DFT results

compound; system; functional; remark; result
methylated amorphous SiO2 (a model of SiOCH), with 2.8 Si-CH3 and 1.4 OH per nm², carrying the product of C-H* + RuO4 → C-(RuO4·H)*; reaction RuO2(OH)(μ-O)* + H2 → (RuO2(OH)(μ-O)·H2)* (with its H-H bond parted), lateral cell area: 1.45 nm²; optB88-vdW//r2SCAN+rVV10; "not checked against measurements; a higher saddle may lie on the way; a spin crossing wasn't calculated; one patch of a glass that a learned potential made; the path was followed in a higher electronic state; the slab may have a lower form"; "activation barrier from the adsorbed state 1.42 eV; ΔE‡ relative to the separated reactants 1.34 eV"
clean Si(001)-(2×1); reaction PH3(g) → PH2* + H* (dissociative adsorption) at facing atoms of two dimer rows (bare Si and bare Si), 2.36 nm² slab cell; rev-vdW-DF2//r2SCAN+rVV10; "r2SCAN+rVV10 missed its lab check on barriers; a state with two lone dangling bonds may have a lower, spin-polarized form"; "activation energy from the adsorbed state 0.33 eV; ΔETS with reactants at infinite separation as reference -0.81 eV; reverse activation energy 0.94 eV"